Calculated properties

* GaAs(110) slab, initially bare, with Cl surface coverage of 17.7 atoms per square nanometre, 1.35 nm² supercell: r2SCAN+rVV10 (remark: a rebuilt layer, which a real surface needn't reach) mean net atomic charge (Bader) of added Cl with 1 Ga neighbours -0.58 e, r(Cl-Ga), average bond length for added Cl atoms bonded to 1 Ga 2.159 Å
* HF/a-Al2O3 (coverage 14.4 nm⁻², clean starting surface), 1.11 nm² supercell: r2SCAN+rVV10 (remark: a rebuilt layer, which a real surface needn't reach; one patch of a glass that a learned potential made; the slab may be too thin) mean net atomic charge (Bader) of added H with 1 O neighbours 0.64 e, r(H-O), average bond length for added H atoms bonded to 1 O 0.978 Å